| compound | space group | functional | result |
|---|---|---|---|
| rhombohedral Co₉NbSc₂ | R3̄m, #166 | DFT-r2SCAN | magnetisation 0.91 T; spin polarisation at Fermi level -50 % |
| hexagonal ZnCr₄C₂P | P6̄m2, #187 | DFT-r2SCAN | states at the Fermi level 0.61 per eV per atom |
| rhombohedral La₂GeTe | R3̄m, #166 | r2SCAN+rVV10 | shear modulus 33.8 GPa; Young's modulus 84.7 GPa; Poisson ratio 0.25; density 6.10 g/cm³; hydrostatic bulk modulus 57.0 GPa; universal anisotropy index 1.3 |
| tetragonal Ir₃CrTi₄ | P4/mmm, #123 | DFT-r2SCAN | mean Bader basin volume (Ti) 9.3 Å³; mean Bader basin volume (Cr) 15.8 Å³; mean Bader basin volume (Ir) 21.2 Å³ |
| Mg2In5Ga | Cmcm | DFT-r2SCAN | plasma frequency 6.64 eV; rms Fermi velocity 9.89 ×10⁵ m/s; resistivity times mean free path 11.7 ×10⁻¹⁶ Ω m²; lowest plasma frequency 6.24 eV; highest plasma frequency 6.93 eV; resistivity times mean free path along best axis 10.9 ×10⁻¹⁶ Ω m² |
| orthorhombic SnAgCu | Immm, #71 | DFT-r2SCAN | energy of formation 0.12 eV per atom |
| orthorhombic OsAg₃Cl₈ | C222, #21 | r2SCAN+rVV10 | volume 24.6 Å³ per atom |
| CaNiZn | Pnma | DFT-r2SCAN | plasma frequency 4.15 eV; rms Fermi velocity 5.25 ×10⁵ m/s; resistivity times mean free path 15.6 ×10⁻¹⁶ Ω m²; lowest plasma frequency 3.70 eV; highest plasma frequency 4.63 eV; resistivity times mean free path along best axis 12.5 ×10⁻¹⁶ Ω m² |